DFT results

We ran r2SCAN+D4 on ZnSb2Te4 [R-3m] and found that its D_calc is 6.42 g/cm3 and its ΔE vs. competing phases is 80 meV/atom.

When Li2CdIn [F-43m] is calculated with r2SCAN, the D_calc is 5.28 g/cm3, the ΔE vs. competing phases is -9 meV/atom, the crystal binding energy relative to isolated atoms is 2.00 eV atom⁻¹ and the DOS at E_F is 0.25 per eV per atom.

When RbZn2Sb2 [I4/mmm] is calculated with r2SCAN, the D_calc is 5.27 g/cm3, the crystal binding energy relative to isolated atoms is 2.10 eV atom⁻¹ and the DOS at E_F is 0.209 per eV per atom.

We ran r2SCAN+U+rVV10 on HgNi2O4 [I41/amd] and found that its D_calc is 8.16 g/cm3 and its ΔE vs. competing phases is 68 meV/atom.

We ran HSEsol on In7V8WO32 [C2/m] and found that its D_calc is 5.01 g/cm3 and its ΔE vs. competing phases is 63 meV/atom.

We ran r2SCAN on CaNiGe3 [I4mm] and found that its D_calc is 5.83 g/cm3, its ΔE vs. competing phases is 15 meV/atom, its crystal binding energy relative to isolated atoms is 4.12 eV atom⁻¹ and its DOS at E_F is 0.31 per eV per atom.

When Ce2NiGe3 [P6/mmm] is calculated with r2SCAN, the D_calc is 7.24 g/cm3, the ΔE vs. competing phases is -14 meV/atom, the crystal binding energy relative to isolated atoms is 4.85 eV atom⁻¹ and the DOS at E_F is 0.62 per eV per atom.

We ran r2SCAN+rVV10 on GaSn2Bi [R3m] and found that its D_calc is 6.43 g/cm3, its crystal binding energy relative to isolated atoms is 3.11 eV atom⁻¹ and its DOS at E_F is 0.05 per eV per atom.